SnZrRu$_2$ (P4/mmm, #123) | DFT (r2SCAN) | shortest Ru–Sn distance: 2.79 Å | shortest Ru–Zr distance: 2.79 Å
LaPtCuIn5 (Imm2) | DFT (r2SCAN) | σ$_{abs}$/V for a small spherical nanoparticle in water at λ = 400–700 nm: 12 μm²/μm³ | σ$_{abs}$/V for a small spherical nanoparticle in water at λ = 700–1350 nm: 3.4 μm²/μm³
Y2Co3CuGe4 (P-4m2) | DFT (r2SCAN) | ⟨V$_{Bader}$⟩(Y): 14.9 Å³ | ⟨V$_{Bader}$⟩(Co): 14.5 Å³ | ⟨V$_{Bader}$⟩(Cu): 14.4 Å³ | ⟨V$_{Bader}$⟩(Ge): 17.9 Å³
AuPd$_5$Zr$_6$ (C2/m, #12) | DFT (r2SCAN) | orbital-resolved DOS at E$_F$ for Zr 4d (eV⁻¹ per Zr atom): 1.23 | orbital-resolved DOS at E$_F$ for Pd 4d (eV⁻¹ per Pd atom): 0.28 | orbital-resolved DOS at E$_F$ for Au 5d (eV⁻¹ per Au atom): 0.13
AlZn$_3$Au$_4$La$_2$ (P$\bar{4}$m2, #115) | DFT (r2SCAN) | bare Drude plasma energy: 4.19 eV | minimum unscreened plasma energy over polarizations: 3.21 eV | lowest plasmon energy ħω_pl: 11.50 eV | LSPR quality factor −ε′/ε″ (λ = 633 nm): 0.68 | total solar absorptance of an opaque surface: 33 % | luminous transmittance of a 10 nm thick film: 31 %
Cs2ZnSe2 (Ibam) | r2SCAN+rVV10 | Cs 5p PDOS per atom integrated over occupied states: 6.0 | occupied Cs 5p band centre relative to the VBM: -8.26 eV | Zn 3d PDOS per atom integrated over occupied states: 10 | occupied Zn 3d band centre relative to the VBM: -5.88 eV | Se 4p PDOS per atom integrated over occupied states: 5.3 | occupied Se 4p band centre relative to the VBM: -1.16 eV
Al$_5$Cr (R$\bar{3}$c, #167) | DFT (r2SCAN) | mean Cr spin magnetic moment including the spin polarization it induces: 1.42 Bohr magnetons
SnBi$_2$Se$_4$ (R$\bar{3}$m, #166) | r2SCAN+rVV10 | Bi 6s PDOS per atom integrated over occupied states: 2.0 | occupied Bi 6s band centre relative to the VBM: -10.60 eV | Bi 6p PDOS per atom integrated over occupied states: 2.4 | Sn 5s PDOS per atom integrated over occupied states: 1.9 | occupied Sn 5s band centre relative to the VBM: -5.64 eV | Sn 5p PDOS per atom integrated over occupied states: 1.7
Cr$_3$SiB$_4$ (Pmmm, #47) | DFT (r2SCAN) | orbital-resolved DOS at E$_F$ for Cr 3d (eV⁻¹ per Cr atom): 0.71 | orbital-resolved DOS at E$_F$ for Si 3p (eV⁻¹ per Si atom): 0.054 | orbital-resolved DOS at E$_F$ for B 2p (eV⁻¹ per B atom): 0.062
ZnAuPtMg (F$\bar{4}$3m, #216), 197Au Mössbauer spectrum | DFT (r2SCAN) | electric quadrupole splitting at the gold nucleus: 0.00 mm/s
PuCoPbO$_6$ (P$\bar{3}$1c, #163) | r2SCAN+U | average volume per atom: 13.9 Å^3/atom
Mg8Ga2Sn (C2/m) | DFT (r2SCAN) | stiffness matrix element C$_{11}$: 67.7 GPa | stiffness matrix element C$_{12}$: 25.3 GPa | stiffness matrix element C$_{13}$: 31.2 GPa | stiffness matrix element C$_{22}$: 93.3 GPa | stiffness matrix element C$_{23}$: 28.7 GPa | stiffness matrix element C$_{33}$: 85.6 GPa